First-principles data

compound, system, method, remark, thermochemical threshold Eth(0 K) [eV]
the gas-phase dissociative ionization e⁻ + IrCp(vtms) → IrCp + SiMe3(vinyl)⁺ + 2 e⁻, vtms: vinyltrimethylsilane, B2GP-PLYP-D3(BJ)//ωB97X-D3(BJ), not checked against measurements, 12.90
"gas-phase loss of neutral pyridine from ScCl₃(py) on electron-impact ionization, giving ScCl₃⁺ and 2 outgoing electrons", py: pyridine, B2GP-PLYP-D3(BJ)//ωB97X-D3(BJ), not checked against measurements, 12.80
gas-phase ion-pair formation e⁻ + SiCl3(iPr-amd) → SiCl2(iPr-amd)⁺ + Cl⁻ + e⁻, "iPr-amd: N,N'-diisopropylacetamidinato", r²SCAN-D4//ωB97X-D3(BJ), not checked against measurements, 5.49
the gas-phase dissociative ionization e⁻ + YCl2(NMe2) → YCl2 + NMe2⁺ (rearranged) + 2 e⁻, -, B2GP-PLYP-D3(BJ)//ωB97X-D3(BJ), not checked against measurements, 9.52